Computed values

H2O on Si-terminated PtSi(011) (cell axes b < a < c) pre-covered with 15.8 Si/nm² (simulation cell of 1.58 nm² in the surface plane) was studied in rev-vdW-DF2 (remark: the surface itself rearranges; the search may have missed a lower arrangement of the layer), where its shortest bond from adsorbate O to surface Si equals 2.05 Å and its longest O-H bond length within the adsorbate equals 1.00 Å.